We ran RPBE//rev-vdW-DF2 on Mo(acac)2 → Mo(acac) + acac (all species adsorbed on Mo(110)) (acac: acetylacetonate) (remark: only an estimate, as no saddle converged) and found that its activation barrier from the adsorbed reactant is 1.47 eV.